First-principles data

- K2Ca2NpO6 [C2/m]: r²SCAN electron mass (along a) 16 m_e, electron mass (along b) 22 m_e
- Pb₃Po₂I₂ [C2/m]: r2SCAN+rVV10 electron mass (along b) 0.13 m_e, electron mass (at 6° from a) 0.28 m_e, electron mass (at 6° from the normal to the ab plane) 0.73 m_e
- C₄H₆O₆ [P2₁]: r2SCAN+rVV10 electron mass (at 14° from [10−1]) 11 m_e, electron mass (along b) 15 m_e, electron mass (at 20° from the normal to the bc plane) 33 m_e
- CaPmReN₄ [P2₁/m]: r²SCAN electron mass (along b) 0.95 m_e, electron mass (at 6° from the normal to the ab plane) 1.4 m_e, electron mass (at 6° from a) 2.9 m_e
- BaPbSe₂ [Pmm2]: r2SCAN+rVV10 electron mass (along c) 0.20 m_e, electron mass (along a) 0.22 m_e, electron mass (along b) 0.94 m_e
- Ca₂GdBiO₆ [R3]: r²SCAN electron mass (in the ab plane) 0.70 m_e, electron mass (along c) 0.68 m_e
- C₁₂H₉MnO₃S [P2₁/m]: r2SCAN+rVV10 electron mass (along b) 1.3 m_e, electron mass (at 20° from a) 4.4 m_e, electron mass (at 8° from [101]) 6.9 m_e
- C₁₅H₁₇ClN₂O [P1̄]: r2SCAN+rVV10 electron mass (at 6° from a) 6.6 m_e, electron mass (at 8° from the normal to the ab plane) 27 m_e
- Ca₂VWO₆ [P2₁/c]: r2SCAN+U electron mass (along b) 0.79 m_e, electron mass (along a) 0.97 m_e, electron mass (normal to the ab plane) 28 m_e
- Cs₃KPo₂ [P4̄m2]: r2SCAN+rVV10 electron mass (in the ab plane) 0.30 m_e, electron mass (along c) 0.31 m_e
- Fr₂MnTe₂ [Ibam]: r2SCAN+rVV10 electron mass (along a) 0.31 m_e, electron mass (along b) 0.32 m_e, electron mass (along c) 0.32 m_e
- HoAgS₂ [P4₃2₁2]: r²SCAN electron mass (in the ab plane) 0.62 m_e, electron mass (along c) 0.59 m_e